formula  case  method  remark  surface-normal component of the infrared intensity per cell [km/mol]
low-cristobalite SiO<sub>2</sub>(101) (single-silanol coverage: 4.9 nm⁻²)  band of the Hf-O stretch of OH bonded to Hf (mixed with the bend of OH bonded to Hf; the 2nd highest in wavenumber of 3 such; one mode per cell) at the reacting site before the step Hf-O-H* + ZnEt2 → Hf-O-ZnEt* + C2H6 (earlier: HfCl4 binds at O-H and loses Cl as HCl, then H2O replaces the grafted group's Cl with OH, releasing HCl (three times)), simulation cell of 1.6 nm²  r2SCAN+rVV10  not checked against measurements; less sure, as it couples to atoms that were held  1.0